Calculations on Au substituting for Pd (site 3 of 3) in Pt3Pd5 (space group R-3m) (1 in 20) with DFT (r2SCAN) yield a cell parameter a of 5.538 Å, a lattice constant c of 13.64 Å, a doped-site bond distance d_avg, averaged over the 12 nearest neighbours of 2.792 Å and a relative change in volume per atom of 0.520 %. With DFT (r2SCAN), we obtain for Sn3Si11C2 (space group P3m1) a cell parameter a of 3.806 Å and a lattice constant c of 25.46 Å.